[PBEsol] antipolar orthorhombic (Pbca) HfO2 doped with 12.5 cat.% Gd, charge-compensated by oxygen vacancies on 3.12% of the O sites, clamped to the polar phase's (111) plane at 0% biaxial strain, in its own lowest orientation, one quasi-random Hf28Gd4O62 cell (remark: not checked against measurements): energy relative to the polar Pca21 film = -3.2 meV per formula unit
[r2SCAN] non-polar orthorhombic (Pbcn) HfO2 with Y on 6.25% of the cation sites and compensating vacancies on 1.56% of the O sites, clamped to the polar phase's (001) plane at -2% biaxial strain, in its own lowest orientation, one quasi-random Hf30Y2O63 cell (remark: not checked against measurements): energy relative to the polar Pca21 film = 15.7 meV per formula unit
[r²SCAN+rVV10] ZrO2 in the tetragonal P42/nmc structure with In replacing 6.25% of the cations, charge-balanced by vacancies on 1.56% of the O sites, clamped to the polar phase's (111) plane at +2% biaxial strain, in its own lowest orientation, one quasi-random Zr30In2O63 cell (remark: this method missed its lab check; the tetragonal cell is distorted, and is tetragonal only on average): energy relative to the polar Pca21 film = 2.4 meV per formula unit
[r²SCAN+rVV10] antipolar orthorhombic (Pbca) ZrO2 doped with 12.5 cat.% Gd, charge-compensated by oxygen vacancies on 3.12% of the O sites, clamped to the polar phase's (001) plane at +2% biaxial strain, in its own lowest orientation, one quasi-random Zr28Gd4O62 cell (remark: not checked against measurements; a more distorted form of the stress-free polar phase is lower): energy relative to the polar Pca21 film = -27.8 meV per formula unit
[HSE06 on r²SCAN+rVV10 geometries] Hf0.5Zr0.5O2 in the tetragonal P42/nmc structure with Ca replacing 6.25% of the cations, charge-balanced by vacancies on 3.12% of the O sites, clamped to the polar phase's (001) plane at 0% biaxial strain, in its own lowest orientation, one quasi-random Hf15Zr15Ca2O62 cell (remark: the same calculation in r2SCAN+rVV10 missed its lab check; the tetragonal cell is distorted, and is tetragonal only on average): energy relative to the polar Pca21 film = -4.5 meV per formula unit
[PBEsol] Hf0.5Zr0.5O2 in the tetragonal P42/nmc structure with Gd replacing 12.5% of the cations, charge-balanced by vacancies on 3.12% of the O sites, clamped to the polar phase's (111) plane at 0% biaxial strain, in its own lowest orientation, one quasi-random Hf14Zr14Gd4O62 cell (remark: the same calculation in r2SCAN+rVV10 missed its lab check; the tetragonal cell is distorted, and is tetragonal only on average; nearer to cubic than to tetragonal): energy relative to the polar Pca21 film = -20.6 meV per formula unit
[LDA] tetragonal (P42/nmc) Hf0.5Zr0.5O2 with N on 3.12% of the anion sites and compensating vacancies on 1.56% of the O sites, clamped to the polar phase's (001) plane at -2% biaxial strain, in its own lowest orientation, one quasi-random Hf16Zr16O61N2 cell (remark: the same calculation in r2SCAN+rVV10 missed its lab check): energy relative to the polar Pca21 film = 3.1 meV per formula unit
[r²SCAN+rVV10] monoclinic (P21/c) Hf0.5Zr0.5O2 with Sr on 3.12% of the cation sites and compensating vacancies on 1.56% of the O sites, clamped to the polar phase's (001) plane at +3% biaxial strain, in its own lowest orientation, one quasi-random Zr16Hf15SrO63 cell (remark: not checked against measurements): energy relative to the polar Pca21 film = -88.2 meV per formula unit